monoclinic HfO₂(-111) hydroxylated to 2.3 bridged and 2.3 terminal OH groups/nm², C atom (bonded to 3 H and C; one of 4 alike) of intact adsorbed Hf(NEtMe)4, surface coverage 0.76 nm⁻² | r2SCAN ΔSCF on r2SCAN+rVV10 geometries (remark: its lab check passed, but had no case like this) | binding energy Eb of the carbon 1s level with respect to the vacuum level of the surface without adsorbates (calibrated to one measured line): 289.63 eV
silanol-terminated SiO₂ (α-cristobalite, (101) face) with 4.9 single ≡Si–OH sites per nm², C atom (in C5H13O2Si; bonded to 2 H and 2 C) of the adsorbed product of the step O-H* + Si(nPr)(OMe)3 → O-Si(nPr)(OMe)2* + MeOH, surface coverage 0.61 nm⁻² | r2SCAN ΔSCF on r2SCAN+rVV10 geometries (remark: its lab check passed, but had no case like this; the product may have lower forms) | binding energy Eb of the carbon 1s level with respect to the vacuum level of the surface without adsorbates (calibrated to one measured line): 290.55 eV
pristine ruthenium (0001) substrate, C atom (in C11H13Hf; bonded to H, 2 C and Hf, and to Ru of the surface; one of 2 alike) of reacted HfCp2Me2 (split into C11H13Hf (on Ru) and CH3 (on Ru)), surface coverage 0.99 nm⁻² | r2SCAN ΔSCF on r2SCAN+rVV10 geometries (remark: its lab check passed, but had no case like this; other products may be lower) | C 1s core-electron binding energy (CEBE) from EF on a scale anchored to one measured line: 284.58 eV
bare Si(100) slab with p(2×2) dimer buckling, C atom (in C2H5S; bonded to 2 H, C and S) of reacted EtSH (split into C2H5S (on Si) and H (on Si)), surface coverage 0.85 nm⁻² | PBEsol ΔSCF on r2SCAN+rVV10 geometries (remark: its lab check passed, but had no case like this; other products may be lower) | binding energy Eb of the carbon 1s level with respect to the vacuum level of the surface without adsorbates (calibrated to one measured line): 290.13 eV